Si3N4(0001) (β phase, NH2: 6.0 nm⁻², NH: 6.0 nm⁻²), C atom (bonded to 3 H and C; one of 2 alike) of intact adsorbed AlMe2(OiPr), adsorbed at an areal density of 0.67/nm²; HSE06 ΔSCF on r2SCAN+rVV10 geometries (remark: not checked against measurements); core-level C 1s binding-energy shift (relative to C bonded to 3 H and C in gaseous AlMe2(OiPr)): -1.84 eV
amorphous GaZnO_x (Ga/Zn = 1/5), O atom (bonded to 4 Zn; 3.27 Å from the defect) at an O vacancy (charge 0; the missing O was bonded to 4 Zn; nearest metals Zn at 1.4 Å, Zn at 1.9 Å, Zn at 1.9 Å, Ga at 3.3 Å and Zn at 3.5 Å); HSE06 on r2SCAN geometries (remark: such values missed their lab check; a learned potential made the glass); quadrupole coupling C_Q of ¹⁷O: 2.34 MHz
CHCHCHC on Pt(111); r2SCAN+rVV10//rev-vdW-DF2 (remark: the same calculation in rev-vdW-DF2 missed its lab check); formation energy (against CH4(g) and H2(g)): 4.37 eV
freestanding anatase-phase (I41/amd) TiO2 nanosheet with (112) faces and 3 cation layers, zero adsorbate coverage; LDA on r2SCAN+rVV10 geometries (remark: not checked against measurements); surface energy (mean of both faces): 1.05 J/m²; magnitude of the difference between its faces' vacuum levels: 0.00 eV